Calculated properties

According to HSE06, AgCaSb (space group Pnma) has a computed least direct gap of 0.81 eV.
According to HSE06, ILu$_3$O$_4$ (space group P4/mmm) has a volume of 17.3 Å³/atom.
At the r2SCAN+rVV10 level, CsNb$_3$Te$_3$ (space group P6$_3$/m) shows a formation energy of -0.65 eV/atom.
At the r2SCAN+rVV10 level, Ir$_2$S$_3$Sb (space group P2$_1$) shows a volume of 17.1 Å³/atom.
At the HSEsol level, AgCl$_6$Rb$_2$Rh (space group Fm$\bar{3}$m) shows a formation energy of -1.35 eV/atom.
According to r2SCAN+U, Mn$_2$O$_{12}$Pd$_5$ (space group P2/m) has a formation energy of -0.85 eV/atom.
At the vdW-DF3-opt2 level, Bi$_3$Cl$_4$O$_4$Sm (space group Pmm2) shows a density of 7.38 g/cm³ and an energy above competing phases of -7 meV/atom.
At the r²SCAN level, HgLi$_3$ (space group Fm$\bar{3}$m) shows a density of 5.35 g/cm³, an energy above competing phases of -25 meV/atom, a cohesive energy of 1.58 eV/atom and a states at Fermi level of 0.39 per eV per atom.
According to r²SCAN, La$_2$Pt$_2$Sn (space group Cmcm) has a formation energy of -1.13 eV/atom.
According to r2SCAN+U, BaFe2O4 (space group Pmna) has a computed least direct gap of 3.23 eV.
At the r²SCAN level, NiPY (space group P6$_3$/mmc) shows a formation energy of -1.33 eV/atom.
According to GGA-PBE, NiSc (space group Pm$\bar{3}$m) has a magnetic moment of 0.00 μB/atom.